Computed values

Ba12Rh5Ag (C2/m, #12); r2SCAN+rVV10; mean Bader charge (Ba): 0.82 e; mean Bader charge (Rh): -1.72 e; mean Bader charge (Ag): -1.28 e
RbNaZrCl6 (P-31c, #163); r2SCAN+rVV10; mean Bader charge (Rb): 0.89 e; mean Bader charge (Na): 0.88 e; mean Bader charge (Zr): 2.47 e; mean Bader charge (Cl): -0.71 e
Sr7Ge3 (P63mc); r2SCAN; mean Bader charge (Sr): 1.18 e; mean Bader charge (Ge): -2.54 e
ordered Ca2Ge0.5Si0.5 (R-3m, #166); r2SCAN; mean Bader charge (Ca): 1.34 e; mean Bader charge (Ge): -2.67 e; mean Bader charge (Si): -2.69 e
C3H5LiO2 (P21/c, #14); r2SCAN+rVV10; mean Bader charge (Li): 0.90 e; mean Bader charge (H): 0.02 e; mean Bader charge (C): 0.57 e; mean Bader charge (O): -1.36 e
ScPdIn2 (I4/mmm); r2SCAN; mean Bader charge (Sc): 1.51 e; mean Bader charge (Pd): -1.03 e; mean Bader charge (In): -0.24 e
SrY2Se4 (Pnma); r2SCAN+rVV10; mean Bader charge (Sr): 1.54 e; mean Bader charge (Y): 1.97 e; mean Bader charge (Se): -1.37 e
BiRuS (P21/c, #14); r2SCAN; mean Bader charge (Bi): 0.47 e; mean Bader charge (Ru): 0.15 e; mean Bader charge (S): -0.62 e
NbPd12Ga3 (P4/mmm); r2SCAN; mean Bader charge (Nb): 1.56 e; mean Bader charge (Pd): -0.30 e; mean Bader charge (Ga): 0.67 e
Y2Co3Al (P63/mmc, #194); r2SCAN; mean Bader charge (Y): 1.45 e; mean Bader charge (Co): -0.96 e; mean Bader charge (Al): -0.04 e
Mn5Rh6Ga (Immm, #71); r2SCAN; mean Bader charge (Mn): 0.83 e; mean Bader charge (Rh): -0.78 e; mean Bader charge (Ga): 0.55 e
Na2PuZr2Se6 (C2/m, #12); r2SCAN+rVV10; mean Bader charge (Na): 0.86 e; mean Bader charge (Pu): 1.62 e; mean Bader charge (Zr): 1.98 e; mean Bader charge (Se): -1.22 e
Re3P4 (C2/m); r2SCAN; mean Bader charge (Re): 0.50 e; mean Bader charge (P): -0.38 e
C9H7N3OS (P-1); r2SCAN+rVV10; mean Bader charge (C): 0.39 e; mean Bader charge (H): 0.20 e; mean Bader charge (O): -1.25 e; mean Bader charge (N): -1.32 e; mean Bader charge (S): 0.30 e
C17H11Cl2N3O (P-1, #2); r2SCAN+rVV10; mean Bader charge (C): 0.21 e; mean Bader charge (H): 0.10 e; mean Bader charge (O): -1.17 e; mean Bader charge (N): -0.98 e; mean Bader charge (Cl): -0.24 e
Co(ClO4)2 (R-3); r2SCAN+rVV10; mean Bader charge (Co): 1.52 e; mean Bader charge (Cl): 3.32 e; mean Bader charge (O): -1.02 e